DFT results

crystal; space group; theory; result; observed
cesium strontium bromide (CsSrBr₃); Pnma; r²SCAN; "density 3.72 g/cm³; cohesive energy 3.59 eV/atom"; -
NbRhSb; Pnma; r²SCAN; "density 9.88 g/cm³; energy above competing phases 221 meV/atom; cohesive energy 5.19 eV/atom; states at Fermi level 0.37 per eV per atom"; -
lithium tetrahydridoborate (LiBH₄); I-4; PBE; "density 0.69 g/cm³; energy above competing phases 24 meV/atom; cohesive energy 3.14 eV/atom"; LiBH4 (Pnma): density = 0.666 g/cm³
SnI₂Cl₄; Pca2₁; r²SCAN+rVV10; "density 3.39 g/cm³; energy above competing phases 27 meV/atom; cohesive energy 2.48 eV/atom"; -
dilithium sulfide (Li₂S); P4/nmm; r²SCAN; "density 1.74 g/cm³; energy above competing phases 88 meV/atom; cohesive energy 3.46 eV/atom"; Li2S (Fm-3m): density = 1.66 g/cm³ (given as specific gravity), cohesive energy = 247.9 kcal/mol (experimental atomization energy per formula unit)
ZrSn₂SeS₅; P3m1; r²SCAN+rVV10; "density 4.48 g/cm³; energy above competing phases 26 meV/atom; cohesive energy 4.35 eV/atom"; -
ordered Cs₀.₅Rb₀.₅O; P6₃/mmc; r²SCAN; density 4.42 g/cm³; -
sulfurous anhydride (SO₂); Aea2; r²SCAN+rVV10; "density 2.09 g/cm³; energy above competing phases -32 meV/atom; cohesive energy 3.99 eV/atom"; SO2 (phase not stated): density = 1.928 g/cm³ (82 K)
Ni2AlO4; Cmmm; r²SCAN; "density 5.28 g/cm³; cohesive energy 5.27 eV/atom; states at Fermi level 0.12 per eV per atom"; -
ordered SnSe₀.₅S₀.₅; R3m; r²SCAN; "density 5.42 g/cm³; energy above competing phases 71 meV/atom; cohesive energy 3.40 eV/atom"; -
RbK₂Bi; Fm-3m; r²SCAN+rVV10; "density 3.89 g/cm³; energy above competing phases -19 meV/atom; cohesive energy 1.83 eV/atom"; -
Cr₅B₃; I4/mcm; r²SCAN; "density 6.73 g/cm³; energy above competing phases 39 meV/atom; cohesive energy 4.78 eV/atom; states at Fermi level 0.70 per eV per atom"; -
ReAlSi; C2/m; r²SCAN; "density 9.94 g/cm³; energy above competing phases 57 meV/atom; cohesive energy 5.68 eV/atom; states at Fermi level 0.01 per eV per atom"; -
BiAsO₃; P4₁; r²SCAN; "density 7.50 g/cm³; energy above competing phases 33 meV/atom; cohesive energy 4.05 eV/atom"; -
MgIrSn₄; P4/nbm; r²SCAN; "density 8.74 g/cm³; cohesive energy 3.79 eV/atom; states at Fermi level 0.412 per eV per atom"; -
SnH₂·NH₃·H₂O; P2₁; r²SCAN+rVV10; "density 2.44 g/cm³; energy above competing phases 83 meV/atom; cohesive energy 3.14 eV/atom"; -
SrCaPt; F-43m; PBEsol; "density 6.04 g/cm³; states at Fermi level 0.17 per eV per atom"; -
TiCrSi₄; F222; r²SCAN; "density 4.55 g/cm³; cohesive energy 4.79 eV/atom; states at Fermi level 0.485 per eV per atom"; -
double perovskite Cs₂NaScF₆; -; r²SCAN+rVV10; "density 4.44 g/cm³; cohesive energy 4.86 eV/atom"; -
PdZr₃S₆; R-3; r²SCAN; "density 4.55 g/cm³; cohesive energy 5.48 eV/atom; states at Fermi level 0.125 per eV per atom"; -
OsSn2; Fm-3m; r²SCAN; "density 11.02 g/cm³; cohesive energy 4.65 eV/atom; states at Fermi level 0.91 per eV per atom"; -
Ca₂Br₃F; Pnma; vdW-DF3-opt2; density 3.62 g/cm³; -
KMnP; P4/nmm; r²SCAN+rVV10; "density 3.11 g/cm³; energy above competing phases -137 meV/atom; cohesive energy 3.34 eV/atom"; -
AgSbP₂Se₆; P2₁; r²SCAN+rVV10; "density 5.17 g/cm³; energy above competing phases 17 meV/atom; cohesive energy 3.10 eV/atom"; -
Si; Ia-3; r²SCAN; "density 2.54 g/cm³; energy above competing phases 187 meV/atom; states at Fermi level 0.04 per eV per atom"; density = 2.559 g/cm³ (Si-III (gamma), cubic, metastable, after pressure release)
PbTiTeO₆; P312; r²SCAN; "density 6.27 g/cm³; energy above competing phases -23 meV/atom; cohesive energy 4.91 eV/atom"; -
CuAsP; P21/c; r²SCAN; "density 5.27 g/cm³; cohesive energy 3.46 eV/atom"; -
CsInSeCl2; Pnma; r²SCAN+rVV10; "density 4.08 g/cm³; energy above competing phases 33 meV/atom; cohesive energy 3.32 eV/atom"; -
alpha-BaZr(PO4)2; C2/m; r²SCAN; "density 3.85 g/cm³; energy above competing phases -13 meV/atom; cohesive energy 6.18 eV/atom"; -
RhZn₂; I4/mmm; r²SCAN; "density 9.61 g/cm³; energy above competing phases 55 meV/atom; cohesive energy 3.17 eV/atom; states at Fermi level 0.24 per eV per atom"; -
Cs₂AgGeBr₄Cl₂; I4/mmm; r²SCAN; "density 4.51 g/cm³; energy above competing phases 18 meV/atom; cohesive energy 2.89 eV/atom; states at Fermi level 0.13 per eV per atom"; -
NaPt; P63/mmc; r²SCAN; "density 7.54 g/cm³; energy above competing phases 325 meV/atom; cohesive energy 3.38 eV/atom; states at Fermi level 0.42 per eV per atom"; -